DFT results

HSE06 on r2SCAN geometries gives an O atom (bonded to 1 Ga and 2 Zn; 3.43 Å from the defect) at an O vacancy (charge 0; the missing O was bonded to 1 Ga and 2 Zn; nearest metals Zn at 1.8 Å, Zn at 2.4 Å, Ga at 3.5 Å, Zn at 3.6 Å and Zn at 3.6 Å) in amorphous InGaZnO4 (remark: such values missed their lab check; a learned potential made the glass; it may ionize in a larger cell; includes a lasting rearrangement of the glass) a ¹⁷O NMR quadrupolar coupling parameter C_Q of 4.48 MHz.